## Sc2TeS2 (space group Fddd)
r2SCAN results
formation energy: -1.91 eV/atom

## Pt5HgP (space group P4/mmm)
r2SCAN results
formation energy: -0.25 eV/atom

## MoSc6O12 (space group R-3)
r²SCAN+rVV10 results
formation energy: -3.56 eV/atom

## TlSe-type In0.5Ga0.5Se
r²SCAN+rVV10 results
formation energy: -0.58 eV/atom

## Cd4Au3K (space group P4/mmm)
r2SCAN results
formation energy: -0.24 eV/atom

## GaHg2AgSe4 (space group Cm)
r²SCAN+rVV10 results
formation energy: -0.33 eV/atom

## monoclinic sodium hexafluoroscandate
r2SCAN results
formation energy: -3.54 eV/atom

## Cu3Sc2 (space group I4/mmm)
r2SCAN results
formation energy: -0.24 eV/atom